Simulation summary

Crystal & Case & Method & Remark & Result \\
\hline
V_Si near the interface of Si0.5Ge0.5 grown pseudomorphically on Si(001) & site with 4 bonded Si neighbours, 3.4 Å into Si from interface 1 & HSE & one site in one model; one charge is only metastable; this method missed its lab check & Franck–Condon (vertical) charge transition level, +2 → +1, above the Si0.5Ge0.5 valence band edge -0.29 eV; relaxation energy after the vertical transition from charge +2 to +1 0.12 eV; mass-weighted distortion ΔQ (+2/+1) 4.2 amu^½ Å \\
Ge•(Si₂Ge) dangling bond near the relaxed Si0.5Ge0.5(001)/SiO2 boundary & Si0.5Ge0.5 side of interface 2, d = 0.5 Å & HSE & one site in one model; this method failed its lab check on Si and SiC & Franck–Condon (vertical) charge transition level, 0 → -1, above the Si0.5Ge0.5 valence band edge 0.70 eV; relaxation energy after the vertical transition from charge 0 to -1 0.55 eV; mass-weighted distortion ΔQ (0/-1) 4.7 amu^½ Å \\